Calculated properties

r2SCAN gives Ba₂Pt₆AlGe in C2/m a free-carrier plasma frequency of 2.77 eV, a root-mean-square Fermi velocity of 4.27 ×10⁵ m/s, a ρλ of 31.6 ×10⁻¹⁶ Ω m², a lowest Drude plasma frequency of 1.94 eV, a maximum plasma energy ħω_p of 3.24 eV and a ρλ product along the best axis of 25.0 ×10⁻¹⁶ Ω m².
r2SCAN predicts that Sc4PdC2 in Cmcm has a free-carrier plasma frequency of 2.46 eV, a root-mean-square Fermi velocity of 2.41 ×10⁵ m/s, a ρλ of 24.3 ×10⁻¹⁶ Ω m², a lowest Drude plasma frequency of 1.64 eV, a maximum plasma energy ħω_p of 3.54 eV and a ρλ product along the best axis of 15.3 ×10⁻¹⁶ Ω m².
r2SCAN predicts that Ag₂GaAl₂ in R3̄m has a free-carrier plasma frequency of 7.27 eV, a root-mean-square Fermi velocity of 11.6 ×10⁵ m/s, a ρλ of 11.5 ×10⁻¹⁶ Ω m², a lowest Drude plasma frequency of 6.16 eV, a maximum plasma energy ħω_p of 7.76 eV and a ρλ product along the best axis of 10.5 ×10⁻¹⁶ Ω m².
r2SCAN predicts that WMnRuGa in F4̄3m has a free-carrier plasma frequency of 2.42 eV, a root-mean-square Fermi velocity of 4.77 ×10⁵ m/s and a ρλ of 41.9 ×10⁻¹⁶ Ω m².
r2SCAN gives Zr₂V₄Ga₃N₃ in C2/c a free-carrier plasma frequency of 1.55 eV, a root-mean-square Fermi velocity of 1.60 ×10⁵ m/s, a ρλ of 36.3 ×10⁻¹⁶ Ω m², a lowest Drude plasma frequency of 1.01 eV, a maximum plasma energy ħω_p of 1.78 eV and a ρλ product along the best axis of 25.4 ×10⁻¹⁶ Ω m².
r2SCAN gives Sc₅Bi₂ in Cmcm a free-carrier plasma frequency of 2.23 eV, a root-mean-square Fermi velocity of 2.33 ×10⁵ m/s, a ρλ of 25.1 ×10⁻¹⁶ Ω m², a lowest Drude plasma frequency of 0.79 eV, a maximum plasma energy ħω_p of 2.71 eV and a ρλ product along the best axis of 17.1 ×10⁻¹⁶ Ω m².
r2SCAN gives LuSc2Pd4Si4 in Immm a free-carrier plasma frequency of 3.11 eV, a root-mean-square Fermi velocity of 3.59 ×10⁵ m/s, a ρλ of 20.8 ×10⁻¹⁶ Ω m², a lowest Drude plasma frequency of 2.37 eV, a maximum plasma energy ħω_p of 3.69 eV and a ρλ product along the best axis of 16.3 ×10⁻¹⁶ Ω m².
r2SCAN gives Fe₅Ir₄ in I4/mmm a free-carrier plasma frequency of 2.45 eV, a root-mean-square Fermi velocity of 1.96 ×10⁵ m/s, a ρλ of 18.1 ×10⁻¹⁶ Ω m², a lowest Drude plasma frequency of 2.38 eV, a maximum plasma energy ħω_p of 2.58 eV and a ρλ product along the best axis of 16.6 ×10⁻¹⁶ Ω m².
r2SCAN predicts that NdRhZn in Pnma has a free-carrier plasma frequency of 2.98 eV, a root-mean-square Fermi velocity of 3.79 ×10⁵ m/s, a ρλ of 22.9 ×10⁻¹⁶ Ω m², a lowest Drude plasma frequency of 2.26 eV, a maximum plasma energy ħω_p of 3.73 eV and a ρλ product along the best axis of 14.6 ×10⁻¹⁶ Ω m².
r2SCAN gives Pd₆ScO₈ in Fm3̄m a free-carrier plasma frequency of 1.46 eV, a root-mean-square Fermi velocity of 1.44 ×10⁵ m/s and a ρλ of 35.0 ×10⁻¹⁶ Ω m².
r2SCAN gives Mg₆AgIn in P6̄m2 a free-carrier plasma frequency of 5.48 eV, a root-mean-square Fermi velocity of 8.91 ×10⁵ m/s, a ρλ of 15.5 ×10⁻¹⁶ Ω m², a lowest Drude plasma frequency of 5.43 eV, a maximum plasma energy ħω_p of 5.50 eV and a ρλ product along the best axis of 15.5 ×10⁻¹⁶ Ω m².
r2SCAN gives TaNb₆ in I4/mmm a free-carrier plasma frequency of 8.24 eV, a root-mean-square Fermi velocity of 5.83 ×10⁵ m/s, a ρλ of 4.50 ×10⁻¹⁶ Ω m², a lowest Drude plasma frequency of 7.84 eV, a maximum plasma energy ħω_p of 8.43 eV and a ρλ product along the best axis of 4.24 ×10⁻¹⁶ Ω m².
r2SCAN predicts that Mg3Ag2Zn9 in Immm has a free-carrier plasma frequency of 6.28 eV, a root-mean-square Fermi velocity of 9.35 ×10⁵ m/s, a ρλ of 12.5 ×10⁻¹⁶ Ω m², a lowest Drude plasma frequency of 5.89 eV, a maximum plasma energy ħω_p of 6.76 eV and a ρλ product along the best axis of 10.8 ×10⁻¹⁶ Ω m².
r2SCAN predicts that MgRh₂Si₂ in I4/mmm has a free-carrier plasma frequency of 5.02 eV, a root-mean-square Fermi velocity of 6.64 ×10⁵ m/s, a ρλ of 13.2 ×10⁻¹⁶ Ω m², a lowest Drude plasma frequency of 4.59 eV, a maximum plasma energy ħω_p of 5.79 eV and a ρλ product along the best axis of 10.1 ×10⁻¹⁶ Ω m².
r2SCAN predicts that BaAg10Zn2 in Fmmm has a free-carrier plasma frequency of 4.87 eV, a root-mean-square Fermi velocity of 7.48 ×10⁵ m/s, a ρλ of 16.5 ×10⁻¹⁶ Ω m², a lowest Drude plasma frequency of 4.78 eV, a maximum plasma energy ħω_p of 5.00 eV and a ρλ product along the best axis of 15.8 ×10⁻¹⁶ Ω m².
r2SCAN gives La3Mg2Pt3In in Amm2 a free-carrier plasma frequency of 3.24 eV, a root-mean-square Fermi velocity of 3.80 ×10⁵ m/s, a ρλ of 19.1 ×10⁻¹⁶ Ω m², a lowest Drude plasma frequency of 2.38 eV, a maximum plasma energy ħω_p of 4.15 eV and a ρλ product along the best axis of 12.0 ×10⁻¹⁶ Ω m².
r2SCAN predicts that MnFe₂InC in C2/m has a free-carrier plasma frequency of 2.77 eV, a root-mean-square Fermi velocity of 3.13 ×10⁵ m/s, a ρλ of 20.8 ×10⁻¹⁶ Ω m², a lowest Drude plasma frequency of 2.57 eV, a maximum plasma energy ħω_p of 3.10 eV and a ρλ product along the best axis of 16.5 ×10⁻¹⁶ Ω m².
r2SCAN predicts that PrMgSn in I4/mmm has a free-carrier plasma frequency of 2.81 eV, a root-mean-square Fermi velocity of 4.44 ×10⁵ m/s, a ρλ of 29.5 ×10⁻¹⁶ Ω m², a lowest Drude plasma frequency of 2.06 eV, a maximum plasma energy ħω_p of 3.12 eV and a ρλ product along the best axis of 25.0 ×10⁻¹⁶ Ω m².
r2SCAN predicts that YPdAs in P63/mmc has a free-carrier plasma frequency of 1.95 eV, a root-mean-square Fermi velocity of 3.28 ×10⁵ m/s, a ρλ of 52.8 ×10⁻¹⁶ Ω m², a lowest Drude plasma frequency of 1.67 eV, a maximum plasma energy ħω_p of 2.08 eV and a ρλ product along the best axis of 49.5 ×10⁻¹⁶ Ω m².
r2SCAN gives Ti₁₀RhSb₅ in I422 a free-carrier plasma frequency of 1.94 eV, a root-mean-square Fermi velocity of 1.93 ×10⁵ m/s, a ρλ of 28.1 ×10⁻¹⁶ Ω m², a lowest Drude plasma frequency of 1.29 eV, a maximum plasma energy ħω_p of 2.82 eV and a ρλ product along the best axis of 14.6 ×10⁻¹⁶ Ω m².
r2SCAN+rVV10 gives GaCr₂Te₄ in Fd3̄m a free-carrier plasma frequency of 2.24 eV, a root-mean-square Fermi velocity of 4.24 ×10⁵ m/s, a ρλ of 44.6 ×10⁻¹⁶ Ω m² and a degree of spin polarization of the current of 19 %.
r2SCAN gives Sc₂RuAu in P4/mmm a free-carrier plasma frequency of 5.51 eV, a root-mean-square Fermi velocity of 6.33 ×10⁵ m/s, a ρλ of 10.9 ×10⁻¹⁶ Ω m², a lowest Drude plasma frequency of 5.13 eV, a maximum plasma energy ħω_p of 5.69 eV and a ρλ product along the best axis of 9.96 ×10⁻¹⁶ Ω m².
r2SCAN gives YRuBN in P4/nmm a free-carrier plasma frequency of 4.87 eV, a root-mean-square Fermi velocity of 5.96 ×10⁵ m/s, a ρλ of 12.9 ×10⁻¹⁶ Ω m², a lowest Drude plasma frequency of 2.24 eV, a maximum plasma energy ħω_p of 5.76 eV and a ρλ product along the best axis of 9.30 ×10⁻¹⁶ Ω m².
r2SCAN predicts that Sc₂AsS in P6₃/mmc has a free-carrier plasma frequency of 3.78 eV, a root-mean-square Fermi velocity of 4.73 ×10⁵ m/s, a ρλ of 17.1 ×10⁻¹⁶ Ω m², a lowest Drude plasma frequency of 2.76 eV, a maximum plasma energy ħω_p of 4.19 eV and a ρλ product along the best axis of 14.4 ×10⁻¹⁶ Ω m².
r2SCAN gives La₂Ta₂O₅Se₂ in I4/mmm a free-carrier plasma frequency of 2.68 eV, a root-mean-square Fermi velocity of 4.13 ×10⁵ m/s, a ρλ of 31.4 ×10⁻¹⁶ Ω m², a lowest Drude plasma frequency of 0.76 eV, a maximum plasma energy ħω_p of 3.24 eV and a ρλ product along the best axis of 22.3 ×10⁻¹⁶ Ω m².
r2SCAN predicts that Ti4Cr2Ga3C3 in C2/c has a free-carrier plasma frequency of 1.73 eV, a root-mean-square Fermi velocity of 1.98 ×10⁵ m/s, a ρλ of 35.4 ×10⁻¹⁶ Ω m², a lowest Drude plasma frequency of 1.23 eV, a maximum plasma energy ħω_p of 1.97 eV and a ρλ product along the best axis of 28.8 ×10⁻¹⁶ Ω m².
r2SCAN predicts that RbRhNp2S4 in Cmcm has a free-carrier plasma frequency of 1.68 eV, a root-mean-square Fermi velocity of 2.63 ×10⁵ m/s, a ρλ of 51.7 ×10⁻¹⁶ Ω m², a lowest Drude plasma frequency of 0.36 eV, a maximum plasma energy ħω_p of 2.65 eV and a ρλ product along the best axis of 22.1 ×10⁻¹⁶ Ω m².
r2SCAN gives Ti5In2Al in I4/mmm a free-carrier plasma frequency of 2.18 eV, a root-mean-square Fermi velocity of 1.88 ×10⁵ m/s, a ρλ of 22.3 ×10⁻¹⁶ Ω m², a lowest Drude plasma frequency of 1.30 eV, a maximum plasma energy ħω_p of 2.50 eV and a ρλ product along the best axis of 17.7 ×10⁻¹⁶ Ω m².
r2SCAN predicts that Sc₃SbN₂ in P6₃/mmc has a free-carrier plasma frequency of 4.83 eV, a root-mean-square Fermi velocity of 5.79 ×10⁵ m/s, a ρλ of 13.5 ×10⁻¹⁶ Ω m², a lowest Drude plasma frequency of 3.22 eV, a maximum plasma energy ħω_p of 5.46 eV and a ρλ product along the best axis of 11.3 ×10⁻¹⁶ Ω m².
r2SCAN predicts that Y3Zr3NiTe2 in P-62m has a free-carrier plasma frequency of 2.46 eV, a root-mean-square Fermi velocity of 2.93 ×10⁵ m/s, a ρλ of 24.2 ×10⁻¹⁶ Ω m², a lowest Drude plasma frequency of 1.68 eV, a maximum plasma energy ħω_p of 3.54 eV and a ρλ product along the best axis of 11.6 ×10⁻¹⁶ Ω m².
r2SCAN predicts that RhPt₅ in C2/m has a free-carrier plasma frequency of 7.22 eV, a root-mean-square Fermi velocity of 4.90 ×10⁵ m/s, a ρλ of 5.37 ×10⁻¹⁶ Ω m², a lowest Drude plasma frequency of 6.80 eV, a maximum plasma energy ħω_p of 7.56 eV and a ρλ product along the best axis of 4.81 ×10⁻¹⁶ Ω m².
r2SCAN gives ScZr₁₄Nb in Amm2 a free-carrier plasma frequency of 2.26 eV, a root-mean-square Fermi velocity of 2.02 ×10⁵ m/s, a ρλ of 21.4 ×10⁻¹⁶ Ω m², a lowest Drude plasma frequency of 1.71 eV, a maximum plasma energy ħω_p of 2.49 eV and a ρλ product along the best axis of 16.9 ×10⁻¹⁶ Ω m².